DFT results

[PBE0-D3(BJ)] gaseous BiH2(OtBu): Bi-H bond length (central atom to ligand) = 1.801 Å, Bi-O bond length (central atom to ligand) = 2.066 Å, intrinsic atomic orbital (IAO) charge of the central Bi atom = 0.73 e, net atomic charge of the central bismuth atom by Bader partitioning = 1.20 e